First-principles data

| Formula | Symmetry | Case | Theory | Remark | Result |
|---|---|---|---|---|---|
| reaction Mo((CH3)3CN)2(CH3NCH2)(N(CH3)2)* → Mo((CH3)3CN)2(N(CH3)2)* + CH3NCH2* on Mo/Si-terminated tetragonal MoSi2(110) | - | - | RPBE//rev-vdW-DF2 | this method puts whole depositions too far uphill | ΔrE for separately adsorbed species -1.66 eV |
| Mo(PF3)3 adsorbed on Si-terminated Mo5Si3(110) | - | - | rev-vdW-DF2 | - | q_ads (Bader) -0.32 e; adsorption-induced work function shift Δφ for a surface area of 1.68 nm² per adsorbate 0.43 eV; highest adsorbate normal-mode frequency (harmonic approximation) 846 1/cm |
| amorphous In-Ga-Zn oxide (In:Ga:Zn = 2:3:1) | - | Zn atom (bonded to 4 O; 2.79 Å from the defect) at an O vacancy holding one H (charge -1; as H on metal; the missing O was bonded to 1 In and 2 Ga; nearest metals In at 1.8 Å, Ga at 1.8 Å, Ga at 2.4 Å, Zn at 2.8 Å and In at 2.9 Å) | LAK on r²SCAN geometries | such values missed their lab check; a learned potential made the glass; metals trap two of the electrons, and in HSE06 such forms are almost never as stable as charge +1 | electric quadrupole interaction constant C_Q(⁶⁷Zn) 21.7 MHz |
| the reaction CH3CH(CH3)NCHCH3* → CH3CH(CH3)NCCH3* + H* on Al-terminated NiAl(100) | - | - | rev-vdW-DF2 | - | stretched C-H bond length in the TS geometry (bond breaking) 1.50 angstrom; rigid-slab imaginary frequency at the first-order saddle point, given as a positive number 702 1/cm; q_Bader(ads) at the TS -1.58 e; ZPE correction to the forward barrier -0.15 eV |
| AlSc | Pm-3m, no. 221 | Sb impurity, chemical-potential range limited by precipitation of the pure elements or by vacancies forming spontaneously, without other compounds as competing phases | PBEsol on r²SCAN geometries | the same calculation in r2SCAN missed its lab check; may not be converged with the cell's size; this route is in doubt | Q (V_Sc mechanism, equilibrium, Sc-rich, from the most stable site) 4.45 eV; activation energy for Sc-vacancy-mediated diffusion at equilibrium under Al-rich conditions, referenced to the most stable site 1.65 eV |
| second intermediate in the aqueous cleavage of the Si-O bond of Si(C(CH3)3)(OH)2-OSiH3 (a cluster model of a low-k film or a silane's monolayer) by HF | - | 3 further explicit waters, etchant at 1 mol/L, associative path; at this point: adduct | ωB97M-V/SMD//B3LYP-D4 | - | Si-O Wiberg bond order (bond to the leaving group) 0.33; IAO atomic charge at the Si centre 1.80 e; IAO charge on the leaving O -0.84 e; Si-F Wiberg bond order (new bond) 0.51 |
| GaN(0001) slab with a mixed top termination of 75% Ga–OH and 25% Ga–H2O | - | C atom (in C5HF6O2, which has no bond to the surface; bonded to O and 2 C; one of 2 alike) of reacted hexafluoroacetylacetone (enol) (split into C5HF6O2 (with no bond to the surface) and H (on O)), at a coverage of 0.95/nm² | r²SCAN on r²SCAN+rVV10 geometries | the slab has an unscreened polarization field; the surface is metastable, as it has a lower form; other products may be lower | C Bader charge (ground state) 0.94 e |
| pristine Ru(0001) slab | - | band of the Ru-O stretch of O bonded to Mo and Ru (mixed with the Mo-Cl stretch of Cl bonded to Mo; one mode per cell) at the reacting site after the step MoO2Cl2 → MoOCl2* + O*, computational cell 1.0 nm² in area | r²SCAN+rVV10 | such values missed their lab check in r2SCAN+rVV10; the product may have lower forms | harmonic wavenumber 367 1/cm |
| anatase-phase TiO2(001) slab, originally clean, partially S-exchanged (7.0 O per nm² replaced) | - | reaction O(surface) + H2S(g) → S(surface) + H2O(g), periodic surface cell, 1.28 nm² in area | rev-vdW-DF2//r²SCAN+rVV10 | not checked against measurements; the starting surface has a lower form | mean differential reaction energy over the coverage step from 5.5 per nm² to this coverage 0.31 eV |
| β-Si3N4(0001) (6.0 NH2/nm², 6.0 NH/nm²) | - | C atom (in C6H16HfN2; bonded to 3 H and N; one of 2 alike) of the adsorbed product of the step N-H* + N-Hf(NEtMe)3* → (N)2Hf(NEtMe)2* + HNEtMe (earlier: Hf(NEtMe)4 binds at N-H and loses NEtMe as HNEtMe), at a coverage of 0.67/nm² | HSE06 ΔSCF on r²SCAN+rVV10 geometries | not checked against measurements; the product may have lower forms | core-level shift of C 1s, referenced to C bonded to 3 H and N in isolated Hf(NEtMe)4, mean of 4 such atoms -1.14 eV |
| ZrI4(g) + 8 SiH3Cl(g) → ZrSi2(s) + 4 SiCl2(g) + 2 SiI2(g) + 12 H2(g) | - | - | r²SCAN+rVV10//rev-vdW-DF2 | this method missed its lab check, putting depositions too far uphill | electronic energy change of the reaction, ΔE 10.07 eV; ΔG_rxn (200 °C, each gas at 1 bar) 4.21 eV; ΔG_rxn (300 °C, each gas at 1 bar) 3.13 eV; ΔG_rxn (400 °C, each gas at 1 bar) 2.03 eV |
| hydroxylated α-cristobalite SiO2(101) (single silanols, 4.9 OH/nm²) | - | O atom (in C6H16O4V; bonded to C and V; accepting an H bond from O; one of 2 alike) of the adsorbed product of the step O-VO(OiPr)2* + H2O → O-V(OH)2(OiPr)2* (earlier: VO(OiPr)3 binds at O-H and loses OiPr as iPrOH), at a coverage of 0.61/nm² | PBEsol ΔSCF on r²SCAN+rVV10 geometries | not checked against measurements; the product may have lower forms | core-level O 1s binding-energy shift (relative to O bonded to C and V in gaseous VO(OiPr)3) 0.51 eV |
| c-BN | - | pair made of a carbon-on-nitrogen substitution and a silicon-on-boron substitution, charge +1, spin 1/2, about C3v symmetry, nucleus: C with 3 B at 1.56 to 1.57 Å and 1 Si at 1.74 Å, part of the defect and with the most spin | PBEsol on HSE06 geometries | probably depends on the cell's size | A_iso(¹³C) 39.8 MHz; b(¹³C) (where A∥ = a + 2b) 16.3 MHz; Voronoi spin population of the atom 0.149 electrons |
| gaseous Fe(acac)3 | - | name: tris(acetylacetonato)iron | r²SCAN-D4//ωB97X-D3(BJ) | - | adiabatic electron affinity 1.48 eV |
| bare W(110) | - | ordered monolayer of the alcohol C10H5F17O (R-OH → RO* + ½ H2, R = 1H,1H,2H,2H-perfluorodecyl) | r²SCAN+rVV10 on rev-vdW-DF2 geometries | this kind of calculation missed its lab check | coverage Γ of lowest E per molecule (tested at 2.36, 2.83 and 3.54) 2.83 molecules/nm² |
| bare C54-TiSi2(001) | - | surface Si atom (bonded to Si and 4 Ti, and to Ga of the adsorbate; level with the adsorbate-free surface's top heavy atom) beside reacted GaCl3 (split into Ga (on Si) and 3 × Cl (on Ti)), coverage 0.64 per nm² | r²SCAN+rVV10 | the thin slab distorts; the surface is metastable, as it has a lower form; other products may be lower | d_Si-Si 2.52 angstrom; distance from Si to its nearest bonded Ti neighbour 2.56 angstrom; distance from Si to its farthest bonded Ti neighbor 2.82 angstrom; surface–adsorbate Si–Ga bond length 2.66 angstrom |